{"compound": "Al2Cu4HfSr", "space_group": "No. 187", "method": "r2SCAN meta-GGA", "volume-normalized absorption cross section of a small nanosphere in water (400–700 nm) [μm²/μm³]": 20, "volume-normalized absorption cross section of a small nanosphere in water (700–1350 nm) [μm²/μm³]": 7.0}
{"compound": "HfInBa2O6", "space_group": "No. 225", "method": "r2SCAN meta-GGA", "volume-normalized absorption cross section of a small nanosphere in water (400–700 nm) [μm²/μm³]": 1.2, "volume-normalized absorption cross section of a small nanosphere in water (700–1350 nm) [μm²/μm³]": 22}